Calculated properties

| compound | space group | functional | energy of mixing from CaTi2O4 and MgTi2O4 in the Cmcm structure [meV/atom] |
|---|---|---|---|
| CaMgTi4O8 | #38 | HSE06 | 0.970 |